{"formula": "non-crystalline Al2O3 with OH, rearranged, then with added HCl at an areal density of 0.9 nm⁻²", "case": "recoil ejection of Cl from the surface, kick along the outward normal to the Cl atom, which has 1 Cl-Al bond to the surface and lies 0.34 Å below the highest atom, 1.11 nm² cell at 0 K", "xc": "r2SCAN molecular dynamics", "remark": "not checked against measurements; a learned potential made the glass", "residual outward Ek of escaped Cl (est., E_recoil = 6.599 eV) [eV]": 0.38, "residual outward Ek of escaped Cl (est., E_recoil = 8.024 eV) [eV]": 1.88}